NaBH$_{8}$O$_{7}$ [P$\bar{1}$], +1% biaxial strain in the (001) plane; PBE+D3(BJ); maximum first-shell H–neighbour separation r$_{max}$: 1.001 Å; out-of-plane strain normal to (001): -0.849 %
monoclinic caustic soda [P2$_{1}$/m], +1.5% biaxial strain in the (010) plane; PBEsol; maximum first-shell H–neighbour separation r$_{max}$: 0.978 Å; out-of-plane strain normal to (010): -0.496 %
MgCdHF$_{3}$ [Cmcm], at 6 GPa; PBEsol; maximum first-shell H–neighbour separation r$_{max}$: 1.740 Å; (V − V$_{0}$)/V$_{0}$: -6.928 %
PdN$_{6}$H$_{12}$O$_{4}$ [C2/m], +2.4% biaxial strain in the (001) plane; r2SCAN+rVV10; maximum first-shell H–neighbour separation r$_{max}$: 1.018 Å; out-of-plane strain normal to (001): -2.188 %